At the PBEsol level, SnGeO4 (space group P-421m) shows a computed direct gap Eg,dir of 0.951 eV.

At the PBE level, CuAgBrI (space group R3m) shows a computed direct gap Eg,dir of 0.647 eV.